DFT results

Formula	System	Method	Remark	Result
amorphous Ga-Zn mixed oxide with a molar Ga-to-Zn ratio of 1:1	Ga atom (bonded to 4 O; 3.30 Å from the defect) at interstitial H (charge -1; as a hydroxyl; nearest metals Ga at 2.3 Å, Zn at 2.5 Å, Zn at 2.8 Å, Zn at 2.9 Å and Zn at 3.0 Å)	HSE06 on r2SCAN geometries	such values missed their lab check; a learned potential made the glass; metals trap two of the electrons, and in HSE06 such forms are almost never as stable as charge +1; includes a lasting rearrangement of the glass	⁷¹Ga quadrupole coupling C_Q (eQV_zz/h) -17.7 MHz
underdense amorphous InGaZnO₄ of density 5.53 g/cm³	Ga atom (bonded to 5 O; to 4 O without the defect; 2.51 Å from the defect) at interstitial H (charge -1; as a hydroxyl; nearest metals Zn at 2.4 Å, Zn at 2.4 Å, Ga at 2.5 Å, In at 2.9 Å and Ga at 2.9 Å)	r²SCAN	such values missed their lab check; a learned potential made the glass; metals trap two of the electrons, and in HSE06 such forms are almost never as stable as charge +1; includes a lasting rearrangement of the glass	⁷¹Ga quadrupole coupling C_Q (eQV_zz/h) 21.0 MHz; EFG asymmetry parameter η 0.88
In-Ga-Zn oxide (amorphous, 3:1:2 metal atomic ratio)	Ga atom (bonded to 4 O; 3.03 Å from the defect) at interstitial H (charge -1; as a hydroxyl; nearest metals Zn at 2.4 Å, Zn at 2.4 Å, In at 2.6 Å, In at 2.7 Å and In at 2.9 Å)	HSE06 on r2SCAN geometries	such values missed their lab check; a learned potential made the glass; the structure isn't a minimum in HSE06; it may ionize in a larger cell; metals trap two of the electrons, and in HSE06 such forms are almost never as stable as charge +1; includes a lasting rearrangement of the glass; the sign means little, as η is near 1	⁷¹Ga quadrupole coupling C_Q (eQV_zz/h) -11.9 MHz
Ga₂O₃ in the amorphous phase	Ga atom (bonded to 4 O; 3.92 Å from the defect) at interstitial H (charge +1; as a hydroxyl; nearest metals Ga at 2.3 Å, Ga at 2.4 Å, Ga at 2.5 Å, Ga at 2.7 Å and Ga at 3.1 Å)	LAK on r2SCAN geometries	such values missed their lab check; a learned potential made the glass	⁷¹Ga quadrupole coupling C_Q (eQV_zz/h) 20.0 MHz
In-Ga-Zn oxide (amorphous, 1:3:2 metal atomic ratio)	Ga atom (bonded to 4 O; to 6 O without the defect; 2.20 Å from the defect) at an O vacancy holding one H (charge +1; as H on metal; the missing O was bonded to 2 In, 1 Ga and 1 Zn; nearest metals In at 2.1 Å, In at 2.2 Å, Ga at 2.2 Å, Zn at 2.6 Å and Zn at 3.6 Å)	r²SCAN	such values missed their lab check; a learned potential made the glass	⁷¹Ga quadrupole coupling C_Q (eQV_zz/h) 27.5 MHz; EFG asymmetry parameter η 0.11
amorphous In-Ga-Zn oxide (In:Ga:Zn = 1:4:1)	Ga atom (bonded to 4 O; 2.77 Å from the defect) at an O vacancy holding one H (charge -1; as H on metal; the missing O was bonded to 1 In and 2 Ga; nearest metals Ga at 1.5 Å, In at 1.6 Å, Ga at 2.3 Å, Ga at 3.3 Å and Zn at 3.6 Å)	LAK on r2SCAN geometries	such values missed their lab check; a learned potential made the glass; metals trap two of the electrons, and in HSE06 such forms are almost never as stable as charge +1	⁷¹Ga quadrupole coupling C_Q (eQV_zz/h) 16.1 MHz
In-Ga-Zn oxide (amorphous, 2:1:1 metal atomic ratio)	Ga atom (bonded to 5 O; 3.30 Å from the defect) at interstitial H (charge +1; as a hydroxyl; nearest metals In at 2.5 Å, Ga at 2.7 Å, In at 2.7 Å, In at 2.8 Å and In at 3.1 Å)	LAK on r2SCAN geometries	such values missed their lab check; a learned potential made the glass	⁷¹Ga quadrupole coupling C_Q (eQV_zz/h) 14.0 MHz
In-Ga-Zn oxide (amorphous, 1:1:2 metal atomic ratio)	Ga atom (bonded to 4 O; 2.42 Å from the defect) at interstitial H (charge +1; as a hydroxyl; nearest metals Zn at 2.3 Å, Ga at 2.4 Å, Ga at 2.7 Å, Zn at 2.9 Å and Zn at 3.1 Å)	HSE06 on r2SCAN geometries	such values missed their lab check; a learned potential made the glass; includes a lasting rearrangement of the glass	⁷¹Ga quadrupole coupling C_Q (eQV_zz/h) 18.4 MHz
amorphous Ga-Zn mixed oxide with a molar Ga-to-Zn ratio of 2:1	Ga atom (bonded to 5 O; 3.85 Å from the defect) at interstitial H (charge +1; as a hydroxyl; nearest metals Ga at 2.2 Å, Ga at 2.3 Å, Ga at 2.6 Å, Ga at 2.8 Å and Ga at 3.4 Å)	HSE06 on r2SCAN geometries	such values missed their lab check; a learned potential made the glass	⁷¹Ga quadrupole coupling C_Q (eQV_zz/h) 17.0 MHz
In-Ga-Zn oxide (amorphous, 2:2:1 metal atomic ratio)	Ga atom (bonded to 4 O; 2.65 Å from the defect) at interstitial H (charge -1; as H on metal; nearest metals In at 1.9 Å, In at 2.0 Å, Ga at 2.6 Å, Ga at 3.1 Å and In at 3.1 Å)	LAK on r2SCAN geometries	such values missed their lab check; a learned potential made the glass; usually not the lowest form at this charge	⁷¹Ga quadrupole coupling C_Q (eQV_zz/h) -16.6 MHz
In-Ga-Zn oxide (amorphous, 5:1:6 metal atomic ratio)	Ga atom (bonded to 4 O at 1.81 to 1.88 Å), sample 2, generated by quenching, no defect introduced	HSE06 on r2SCAN geometries	such values missed their lab check; a learned potential made the glass	⁷¹Ga quadrupole coupling C_Q (eQV_zz/h) -23.9 MHz
In-Ga-Zn oxide (amorphous, 1:3:6 metal atomic ratio)	Ga atom (bonded to 4 O; 3.75 Å from the defect) at an O vacancy (charge +2; the missing O was bonded to 2 In, 1 Ga and 1 Zn; nearest metals In at 2.0 Å, Zn at 2.2 Å, Ga at 2.3 Å, In at 2.7 Å and Zn at 3.3 Å)	LAK on r2SCAN geometries	such values missed their lab check; a learned potential made the glass; includes a lasting rearrangement of the glass	⁷¹Ga quadrupole coupling C_Q (eQV_zz/h) 13.3 MHz
In-Ga-Zn oxide (amorphous, 1:2:1 metal atomic ratio)	Ga atom (bonded to 4 O at 1.80 to 1.85 Å) (the higher in coupling of 2 such), sample 3, generated by quenching, no defect introduced	HSE06 on r2SCAN geometries	such values missed their lab check; a learned potential made the glass	⁷¹Ga quadrupole coupling C_Q (eQV_zz/h) -10.4 MHz
amorphous In-Ga-Zn oxide (In:Ga:Zn = 2:1:2)	Ga atom (bonded to 4 O; 3.77 Å from the defect) at an O vacancy holding one H (charge -1; as H on metal; the missing O was bonded to 1 In, 1 Ga and 1 Zn; nearest metals Ga at 1.8 Å, Zn at 2.0 Å, In at 2.5 Å, Zn at 3.0 Å and Zn at 3.3 Å)	HSE06 on r2SCAN geometries	such values missed their lab check; a learned potential made the glass; it may ionize in a larger cell; metals trap two of the electrons, and in HSE06 such forms are almost never as stable as charge +1; includes a lasting rearrangement of the glass	⁷¹Ga quadrupole coupling C_Q (eQV_zz/h) -22.8 MHz
amorphous In-Ga oxide (In:Ga = 1:2)	Ga atom (bonded to 4 O at 1.80 to 1.92 Å), defect-free, quenched sample 2	r²SCAN	such values missed their lab check; a learned potential made the glass	⁷¹Ga quadrupole coupling C_Q (eQV_zz/h) -18.8 MHz; EFG asymmetry parameter η 0.45
amorphous In-Ga mixed oxide with a molar In-to-Ga ratio of 1:1	Ga atom (bonded to 4 O; 3.85 Å from the defect) at interstitial H (charge -1; as H on metal; nearest metals Ga at 1.8 Å, In at 2.0 Å, In at 2.7 Å, In at 3.1 Å and In at 3.4 Å)	LAK on r2SCAN geometries	such values missed their lab check; a learned potential made the glass; usually not the lowest form at this charge; includes a lasting rearrangement of the glass	⁷¹Ga quadrupole coupling C_Q (eQV_zz/h) 13.8 MHz